We ran MS-PBEl on ScTa2Al4 (I4/mmm) (keeping the ScTa2Ga4 lattice) and found that its electronic density of states near the Fermi level (within about 0.2 eV) is 0.372 states/eV per atom.